| Formula | Symmetry | Method | Result |
|---|---|---|---|
| Hf₂V₂C₃ | C2/m, monoclinic | r2SCAN | interband contribution to ε_2 at 0.5 eV 36; interband contribution to ε_2 at 0.75 eV 38; interband contribution to ε_2 at 1 eV 33; interband contribution to ε_2 at 1.25 eV 26; interband contribution to ε_2 at 1.5 eV 22; interband contribution to ε_2 at 2 eV 17 |
| La₄GeBi₂Se | P2/m, monoclinic | r²SCAN+rVV10 | interband contribution to ε_2 at 0.5 eV 24; interband contribution to ε_2 at 0.75 eV 15; interband contribution to ε_2 at 1 eV 13; interband contribution to ε_2 at 1.25 eV 12; interband contribution to ε_2 at 1.5 eV 11; interband contribution to ε_2 at 2 eV 7.6 |
| Ca2Rh4ZnGe3 | P-4m2 | r2SCAN | interband contribution to ε_2 at 3 eV 8.7; interband contribution to ε_2 at 5 eV 5.5 |
| Ba₂MgAu₃As₄ | P-4m2, tetragonal | r2SCAN | interband contribution to ε_2 at 0.5 eV 17; interband contribution to ε_2 at 0.75 eV 10; interband contribution to ε_2 at 1 eV 7.4; interband contribution to ε_2 at 1.25 eV 7.7; interband contribution to ε_2 at 1.5 eV 9.6; interband contribution to ε_2 at 2 eV 11 |
| Ta₄GaGe | P4/mcc, tetragonal | r2SCAN | interband contribution to ε_2 at 3 eV 18; interband contribution to ε_2 at 5 eV 9.8 |
| Zr₄SiC₂Sb | P-6m2, hexagonal | r2SCAN | interband contribution to ε_2 at 0.5 eV 59; interband contribution to ε_2 at 0.75 eV 34; interband contribution to ε_2 at 1 eV 26; interband contribution to ε_2 at 1.25 eV 23; interband contribution to ε_2 at 1.5 eV 22; interband contribution to ε_2 at 2 eV 16 |
| Ba₂Pd₆SiSb | R-3m, rhombohedral | r2SCAN | interband contribution to ε_2 at 0.5 eV 20; interband contribution to ε_2 at 0.75 eV 29; interband contribution to ε_2 at 1 eV 28; interband contribution to ε_2 at 1.25 eV 12; interband contribution to ε_2 at 1.5 eV 17; interband contribution to ε_2 at 2 eV 14 |
| Cu3SeS | Ama2 | r2SCAN | interband contribution to ε_2 at 0.5 eV 28; interband contribution to ε_2 at 0.75 eV 11; interband contribution to ε_2 at 1 eV 6.2; interband contribution to ε_2 at 1.25 eV 3.5; interband contribution to ε_2 at 1.5 eV 2.1; interband contribution to ε_2 at 2 eV 1.0 |
| TiNb5 | C2/m | r2SCAN | interband contribution to ε_2 at 0.5 eV 185; interband contribution to ε_2 at 0.75 eV 80; interband contribution to ε_2 at 1 eV 35; interband contribution to ε_2 at 1.25 eV 23; interband contribution to ε_2 at 1.5 eV 17; interband contribution to ε_2 at 2 eV 15 |
| Nd₂Ir₃Ge₅ | Ibam, orthorhombic | r2SCAN | interband contribution to ε_2 at 0.5 eV 61; interband contribution to ε_2 at 0.75 eV 31; interband contribution to ε_2 at 1 eV 21; interband contribution to ε_2 at 1.25 eV 21; interband contribution to ε_2 at 1.5 eV 19; interband contribution to ε_2 at 2 eV 14 |
| SrCaLa₂Co | P4/mmm, tetragonal | r2SCAN | interband contribution to ε_2 at 0.5 eV 46; interband contribution to ε_2 at 0.75 eV 41; interband contribution to ε_2 at 1 eV 33; interband contribution to ε_2 at 1.25 eV 22; interband contribution to ε_2 at 1.5 eV 20; interband contribution to ε_2 at 2 eV 16 |
| Sc4MoRu5 | P4/mmm | r2SCAN | interband contribution to ε_2 at 0.5 eV 61; interband contribution to ε_2 at 0.75 eV 28; interband contribution to ε_2 at 1 eV 27; interband contribution to ε_2 at 1.25 eV 36; interband contribution to ε_2 at 1.5 eV 22; interband contribution to ε_2 at 2 eV 21 |
| Ba₄CaTa₃O₁₂ | Im-3m, cubic | r2SCAN | interband contribution to ε_2 at 3 eV 0.02; interband contribution to ε_2 at 5 eV 4.1 |
| Ta₄NiAl | P4/mcc, tetragonal | r2SCAN | interband contribution to ε_2 at 0.5 eV 66; interband contribution to ε_2 at 0.75 eV 43; interband contribution to ε_2 at 1 eV 43; interband contribution to ε_2 at 1.25 eV 38; interband contribution to ε_2 at 1.5 eV 29; interband contribution to ε_2 at 2 eV 25 |
| Sr₃Cu₂Ga₇ | R-3m, rhombohedral | r2SCAN | interband contribution to ε_2 at 0.5 eV 88; interband contribution to ε_2 at 0.75 eV 51; interband contribution to ε_2 at 1 eV 44; interband contribution to ε_2 at 1.25 eV 32; interband contribution to ε_2 at 1.5 eV 29; interband contribution to ε_2 at 2 eV 18 |
| ScPt3Ga2 | P63/mmc | r2SCAN | interband contribution to ε_2 at 0.5 eV 50; interband contribution to ε_2 at 0.75 eV 44; interband contribution to ε_2 at 1 eV 40; interband contribution to ε_2 at 1.25 eV 26; interband contribution to ε_2 at 1.5 eV 17; interband contribution to ε_2 at 2 eV 11 |
| WRh₂Cu | Pmmn, orthorhombic | r2SCAN | interband contribution to ε_2 at 0.5 eV 64; interband contribution to ε_2 at 0.75 eV 63; interband contribution to ε_2 at 1 eV 37; interband contribution to ε_2 at 1.25 eV 37; interband contribution to ε_2 at 1.5 eV 31; interband contribution to ε_2 at 2 eV 35 |
| Sc₃CuGa₅ | P-62m, hexagonal | r2SCAN | interband contribution to ε_2 at 3 eV 17; interband contribution to ε_2 at 5 eV 9.7 |
| ScMgCo₄B₄ | P4/mmm, tetragonal | r2SCAN | interband contribution to ε_2 at 0.5 eV 31; interband contribution to ε_2 at 0.75 eV 37; interband contribution to ε_2 at 1 eV 42; interband contribution to ε_2 at 1.25 eV 33; interband contribution to ε_2 at 1.5 eV 24; interband contribution to ε_2 at 2 eV 21 |
| Sc₄Cd₃Al | P4/mmm, tetragonal | r2SCAN | interband contribution to ε_2 at 0.5 eV 26; interband contribution to ε_2 at 0.75 eV 13; interband contribution to ε_2 at 1 eV 19; interband contribution to ε_2 at 1.25 eV 30; interband contribution to ε_2 at 1.5 eV 26; interband contribution to ε_2 at 2 eV 17 |
| Y₃O₂N | Pnma, orthorhombic | r2SCAN | interband contribution to ε_2 at 3 eV 0.50; interband contribution to ε_2 at 5 eV 2.2 |
| MgAu₅As | P4/mmm, tetragonal | r2SCAN | interband contribution to ε_2 at 0.5 eV 110; interband contribution to ε_2 at 0.75 eV 43; interband contribution to ε_2 at 1 eV 28; interband contribution to ε_2 at 1.25 eV 23; interband contribution to ε_2 at 1.5 eV 20; interband contribution to ε_2 at 2 eV 11 |
| MgSiB | R3m, rhombohedral | r2SCAN | interband contribution to ε_2 at 0.5 eV 0.00; interband contribution to ε_2 at 0.75 eV 0.00; interband contribution to ε_2 at 1 eV 0.03; interband contribution to ε_2 at 1.25 eV 0.07; interband contribution to ε_2 at 1.5 eV 1.5; interband contribution to ε_2 at 2 eV 5.9 |
| YRh₅InAs₂ | P4/mmm, tetragonal | r2SCAN | interband contribution to ε_2 at 3 eV 12; interband contribution to ε_2 at 5 eV 7.0 |